DFT results

| compound | space group | case | method | cell volume per atom [Å³/atom] |
|---|---|---|---|---|
| Ti2MoPt | P4/mmm | - | GAM | 15.8 |
| Sr₄Ni₃PdIn₄ intermetallic | Pm, monoclinic | (010) plane strained biaxially by +2% | r²SCAN | 24.1 |
| C₁₈H₁₂N₂O₂ | C2, monoclinic | - | rVV10 | 9.8 |
| Co₄PtAl₅ intermetallic | P4/mmm, tetragonal | (001) plane strained biaxially by -0.8% | SG4 | 11.8 |